Simulation summary

r²SCAN+rVV10 run on hexagonal V2MoSe6 in P-6m2, hexagonal, uniaxially strained by +1% along [11-20] finished: average strain perpendicular to the loading direction = -0.204 %
GGA-PBEsol run on tetragonal UFe2Ge2 in I4/mmm, tetragonal, uniaxially strained by +1% along [001] finished: average strain perpendicular to the loading direction = -0.284 %
HSE run on Ga2Al2NP3 in P3m1, +3% uniaxial strain along [0001] finished: average strain perpendicular to the loading direction = -0.493 %
HSE run on tetragonal SrCuSF in P4/nmm, tetragonal, uniaxially strained by -3.6% along [001] finished: average strain perpendicular to the loading direction = 1.107 %
r²SCAN+rVV10 run on orthorhombic SiTe in Cmc2_1, orthorhombic, uniaxially strained by -0.75% along [001] finished: average strain perpendicular to the loading direction = 0.086 %
r²SCAN run on Nb2GaC MAX phase, uniaxially strained by +1% along [0001] finished: average strain perpendicular to the loading direction = -0.337 %
r²SCAN run on Mo6Co7 μ phase, uniaxially strained by +0.8% along [0001] finished: average strain perpendicular to the loading direction = -0.216 %
GGA-PBEsol run on monoclinic Ni2CuSe6 in C2/m, monoclinic, uniaxially strained by +2% along [010] (remark: doubtful: the k-mesh, or the interpolation on it, may be too coarse) finished: average strain perpendicular to the loading direction = -0.797 %
r²SCAN run on rhombohedral GeSi8C in R3m, rhombohedral, uniaxially strained by -1.5% along [11-20] finished: average strain perpendicular to the loading direction = 0.338 %
r²SCAN run on BeHgZn2Se4 in R3m, +2% uniaxial strain along [0001] finished: average strain perpendicular to the loading direction = -0.571 %
r²SCAN+rVV10 run on hexagonal Ga2AlN2P in P6_3mc, hexagonal, uniaxially strained by -4.5% along [1-100] finished: average strain perpendicular to the loading direction = 1.184 %
r²SCAN run on L10 TiAl, uniaxially strained by +1.5% along [110] finished: average strain perpendicular to the loading direction = -0.438 %
r²SCAN run on Pb3O4 in P42/mbc, -1.2% uniaxial strain along [110] finished: average strain perpendicular to the loading direction = 0.249 %
r²SCAN run on rutile VO2 in P4_2/mnm, tetragonal, uniaxially strained by +1.5% along [110] finished: average strain perpendicular to the loading direction = -0.206 %
r²SCAN run on hexagonal Hf4C2AsS in P-6m2, hexagonal, uniaxially strained by +0.5% along [0001] finished: average strain perpendicular to the loading direction = -0.144 %
HSE run on PbGeSeO6 in P312, +0.75% uniaxial strain along [0001] finished: average strain perpendicular to the loading direction = -0.121 %